First-principles data

| Crystal | Symmetry | Case | Functional | Remark | Surface energy [J/m2] |
|---|---|---|---|---|---|
| zirconium dodecaboride | Fm-3m | (001) surface plane, thickness t = 3.7 Å | LDA | doubtful: it includes the strain energy of another functional's geometry | 4.02 |
| barium calcium tungstate | C2/m | (010) surface plane, thickness t = 5.9 Å | PBEsol | - | 0.93 |
| TiVO4 | I4_1md | (100) surface plane, thickness t = 9.7 Å | HISS | doubtful: it includes the strain energy of another functional's geometry | 0.64 |
| NiAuSn4 | P2_1/c | (001) surface plane, thickness t = 13.2 Å | HSE06 | doubtful: it includes the strain energy of another functional's geometry | 0.39 |
| Zr2NiAsP | P6_3/mmc | (11-20) surface plane, thickness t = 7.6 Å | PET-OMat-S (machine-learned potential) | - | 1.66 |
| TaNi5 | C2/m | (100) surface plane, thickness t = 15.2 Å | optB88-vdW | doubtful: it includes the strain energy of another functional's geometry | 2.76 |
| KCrSeTe | R3m | (11-20) surface plane, thickness t = 7.9 Å | LDA | doubtful: it includes the strain energy of another functional's geometry | 0.58 |
| Ta3Ru2Al | P4/mmm | (110) surface plane, thickness t = 6.3 Å | LDA | doubtful: it includes the strain energy of another functional's geometry | 2.44 |
| RbBi2Br7 | P-1 | (110) surface, 12.7 Å film | PBEsol | - | 0.19 |
| Zr2Sn | Pnma | (100) surface plane, thickness t = 5.9 Å | MACE-MPA-0 (machine-learned potential) | - | 1.36 |
| ScNi2Ge2 | I4/mmm | (100) surface plane, thickness t = 3.9 Å | r2SCAN | - | 1.48 |
| Ba2Hf3O8 | C2/m | (110) surface, 11.4 Å film | TM | doubtful: it includes the strain energy of another functional's geometry | 0.98 |